zinc-blende ZnTe, Ge dopant on a Zn site (Ge(Zn)), neutral charge state
functional: HSE06 hybrid DFT
remark: from a small supercell, whose images affect the defect strongly
germanium–tellurium distance for the 4 closest tellurium neighbors: 2.85 Å
radial force constant k_r between Ge and each of its 4 nearest Te neighbours: 3.6 eV/Å²